Within r²SCAN+D3(BJ)-ATM, a neutral Cs monovacancy in Cs₂ReFBr₅ (I4mm) (simulation box of 36 atoms) (remark: not the ground state) is found to have a total magnetization of the cell of 11 μ_B and a maximum atom-resolved spin moment of 1.483 μ_B.
Within optB88-vdW, Pt on the Zn site in orthorhombic perovskite zinc metagermanate (1 out of 8) (remark: doubtful: it includes the strain energy of another functional's geometry) is found to have an energy of substitution of 4.7 eV.
A neutral P vacancy (4-fold site) in Sr3Ag2Zn2P4 (P-3m1) (33-atom cell) was studied in DFT-HSE06, where its DOS near EF (about ±0.4 eV) equals 0.121 states/eV per atom.
The (010) surface of MgTi₅N₆ (C2/m) (4.5 Å thick film) was studied in HSE12s (remark: doubtful: it includes the strain energy of another functional's geometry), where its specific surface energy equals 3.8 J m⁻².
The (100) surface of YScGa (P4/nmm) (8.5 Å film) was studied in HSEsol, where its DOS near EF (about ±0.2 eV) equals 0.788 states/eV per atom.
Within DFT-r2SCAN, CsClF6 (R-3m) (remark: doubtful) is found to have a CBM effective mass of 2.34 m0.
Within GW (G₀W₀@r²SCAN), As on the Bi site in Cs₂LiBi (Cmcm) (1 out of 8) is found to have a calculated largest eigenvalue gap in the neighborhood of the Fermi level of 1.215 eV and a calculated occupied-unoccupied gap of 1.215 eV.
Within AM05, the (11-20) surface of CsMnBiCl6 (P312) (13.7 Å film) is found to have a maximum atom-resolved spin moment of 4.502 μ_B.
Within HSE12s, the (101) surface of Sc₂RuZn₂ (I4/mmm) (6.3 Å thick film) is found to have an E_vac − EF of 3.3 eV.
Sc on the Ga site in wurtzite gallium nitride (P6₃mc) (1 out of 18) was studied in DFT-HSE06, where its calculated largest eigenvalue gap in the neighborhood of the Fermi level equals 3.332 eV and its calculated occupied-unoccupied gap equals 3.332 eV. In experiments on undoped GaN (2H, P63mc), the band gap is 3.4 eV.
Within DFT-PBEsol, a neutral Au monovacancy (site 2 of 3) in Y₄Au₃Zn (Pmm2) (simulation box of 32 atoms) is found to have a DOS near EF (about ±0.4 eV) of 0.864 states/eV per atom.
Within DFT (LDA), a two-dimensional (2D) nanosheet of NbAsSe₅ (P2₁/m) (1-layer slab) is found to have a calculated band-gap energy of 0.0 eV.
Within DFT-r2SCAN, H on the O site (3-fold site) in fergusonite lutetium tantalate (C2/c) (6.25% H-doped) is found to have a total magnetization of the cell of 1 μ_B and a maximum atom-resolved spin moment of 0.635 μ_B.
B₅N₄P (I4̄) was studied in DFT (LDA) (remark: doubtful), where its CBM effective mass equals 0.36 m0.
Within DFT-HSE06, the (010) surface of Ba₃LaO₄ (Pmn2₁) (7.6 Å thick film) is found to have a DOS near EF (about ±0.2 eV) of 0.220 states/eV per atom.
The (110) surface of Y₂NiN₂ (I4/mmm) (9.7 Å thick film) was studied in DFT-r2SCAN, where its DOS near EF (about ±0.2 eV) equals 0.126 states/eV per atom.
NiSiSe (Pca2₁) was studied in DFT-PBEsol (remark: without LO-TO splitting), where its highest-frequency Γ mode without LO–TO splitting equals 374 1/cm.
Within DFT-HSE06, Li₃Hg₂In₃SeS₇ (P1) is found to have a volume of 24 Å^3/atom.
Within MACE-MPA-0 (machine-learned potential), the (110) surface of TaPd (P4/nmm) (9.3 Å film) is found to have a specific surface energy of 1.9 J m⁻².
Co on the Pd site (next to 2 Au and 10 Pd) in Pd₇Au (Fm3̄m) (1 out of 28) was studied in r²SCAN+rVV10, where its DOS near EF (about ±0.4 eV) equals 1.191 states/eV per atom, its spin polarisation near the Fermi level equals -31.14 %, its total magnetization of the cell equals 11.91 μ_B and its maximum atom-resolved spin moment equals 2.389 μ_B.
Zr₂NbRh (P4/mmm) was studied in PET-OMAD-S (machine-learned potential) (remark: doubtful: the cell is unstable against strain in DFT), where its bulk modulus B equals 136 GPa.
Within DFT-HSE06, Cd2Mg5ZnTe8 (Amm2) is found to have a mass density of 4.445 g/cm^3, an average nearest-neighbor distance ⟨dNN⟩ of 2.759 angstrom, a unit-cell parameter a of 9.116 angstrom, a length of lattice vector b of 9.122 angstrom, a lattice parameter c of 12.87 angstrom and an avg. distance from Zn to its 4 NNs of 2.690 angstrom.
A neutral W monovacancy (site 1 of 3) in Ta₆W₅Ru (Immm) (24-atom host supercell, chemical potentials taken from the elemental phases) was studied in r²SCAN+SOC (remark: doubtful: it includes the strain energy of another functional's geometry), where its E_form equals 3.0 eV.
A neutral Pb monovacancy (site 1 of 3) in Pb₅Se₃Te₂ (Immm) (30-atom host supercell, chemical potentials taken from the elemental phases) was studied in DFT-PBEsol, where its E_form equals 2.0 eV.